Calculated properties

Q: What does HISS give for a Ge₂LaNiRu(100) slab (I4̄m2, no. 119) (10.2 Å film)?
A: The near-Fermi-level density of states (DOS, window half-width ≈ 0.2 eV) is 0.253 states/eV per atom.

Q: What does DFT (r2SCAN) give for a C₄NbTa₂V(112̄0) slab (R3m, no. 160) (7.7 Å film)?
A: The near-Fermi-level density of states (DOS, window half-width ≈ 0.2 eV) is 0.423 states/eV per atom.

Task: estimate the mBEEF result for the (010) surface plane of MnB₄ (manganese tetraboride) (Pnnm, no. 58) (8.0 Å film).
Answer: near-Fermi-level density of states (DOS, window half-width ≈ 0.2 eV) 0.240 states/eV per atom, spin polarization around the Fermi energy -23.95 % and largest local spin magnetic moment μ_spin 1.774 μ_B

Q: What does DFT (r2SCAN) give for an In₃La₄(112̄0) slab (R3̄, no. 148) (14.6 Å film)?
A: The near-Fermi-level density of states (DOS, window half-width ≈ 0.2 eV) is 0.842 states/eV per atom.